{"compound": "P21/c La2SiO5(10-1) on C2/c Lu2SiO5(11-1)", "method": "r²SCAN+rVV10 with HSE06 band edges", "band offset VBM(film) − VBM(substrate) [eV]": -0.136, "band offset CBM(film) − CBM(substrate) [eV]": -0.410}
{"compound": "zinc-blende BN (110) with a Ta (100) overlayer", "method": "r²SCAN+rVV10", "remark": "this method failed a lab check: work of separation", "work of interfacial separation [J m⁻²]": 2.59}
{"compound": "Fm-3m Ir(111) on I4/mmm ZrH2(101), fit 2", "method": "r²SCAN+rVV10", "work of interfacial separation [J m⁻²]": 4.04, "shortest distance across the interface [Å]": 1.76, "contact potential difference [eV]": 1.82}
{"compound": "LiOH (001) with an Al (100) overlayer", "method": "r²SCAN+rVV10", "remark": "this method failed a lab check: work of separation", "work of interfacial separation [J m⁻²]": 0.238}
{"compound": "cubic GeTe (110) with a RbNdSe2 (10-14) overlayer, lattice match 2", "method": "r²SCAN+rVV10", "work of interfacial separation [J m⁻²]": 0.424, "shortest distance across the interface [Å]": 2.84, "interface dipole [eV]": -1.21}
{"compound": "Fm-3m HoAs(100) on P-4m2 InGaP2(001) [zincblende (100)]", "method": "r²SCAN+rVV10", "shortest distance across the interface [Å]": 2.83, "interface dipole [eV]": -0.926}
{"compound": "ScGe on Si (100)", "method": "r²SCAN with HSE06 band edges", "n-type Schottky barrier [eV]": 0.0390, "p-type Schottky barrier [eV]": 1.08}
{"compound": "HoNiSb (110) with a ScGe (111) overlayer", "method": "r²SCAN+rVV10", "shortest distance across the interface [Å]": 2.34, "interface dipole [eV]": 0.555}
{"compound": "Ta (110)/SrF2 (111)", "method": "r²SCAN+rVV10", "remark": "this method failed a lab check: a work of adhesion's change between two substrates", "work of separation (WoS) [J m⁻²]": 0.600, "min(W_sep, 2γ_metal) [J m⁻²]": 0.604, "θ_c [deg]": 142}
{"compound": "6H SiC(0001)A on F-43m BP(111)B", "method": "r²SCAN+rVV10", "work of interfacial separation [J m⁻²]": 5.60, "shortest distance across the interface [Å]": 1.83, "interface dipole [eV]": -1.12}
{"compound": "As3Cd2NSn2", "space_group": "C2, #5", "system": "partner: MgO(001), face: (1 0 0)", "method": "DFT-r2SCAN", "work of adhesion to MgO(001) (r2SCAN) [J m⁻²]": 0.09, "wetting ratio on MgO(001) (r2SCAN)": 0.07, "MgO(001) interface energy σ_int from r2SCAN DFT [J m⁻²]": 1.62}
{"compound": "AgInSe2 (101) covered by PbO (100)", "method": "r²SCAN+rVV10 with HSE06 band edges", "band offset VBM(film) − VBM(substrate) [eV]": -0.00861, "band offset CBM(film) − CBM(substrate) [eV]": 2.01}